With r2SCAN+SOC, we obtain for a neutral Ti vacancy defect (Vac(Ti)) (site 4 of 5) in tetragonal AgTi12Zn3 (space group P4/mmm) (32-site supercell, all Δμ = 0 relative to the elemental phases) (remark: doubtful: it includes the strain energy of another functional's geometry) a defect formation enthalpy ΔH_f of 2.1 eV. With HSE06, we obtain for a tetragonal Ga2In3Te5(100) slab (space group I4/mmm) (d_slab = 8.6 Å) a computed VBM–CBM gap of 0.0 eV. Calculations on a neutral Ni vacancy defect (Vac(Ni)) in monoclinic GeLaNNi2 (space group C2/c) (calculated in a cell of 30 atoms) with r2SCAN yield a max. displacement of host atoms of 0.227 Å. Calculations on Se substituting for I (Se(I)) in trigonal I6PbTh (space group P-31c) (1 out of 24) with N12 yield a net spin magnetisation per cell of 1.001 Bohr magnetons and a largest local spin magnetic moment μ_spin of 0.348 Bohr magnetons.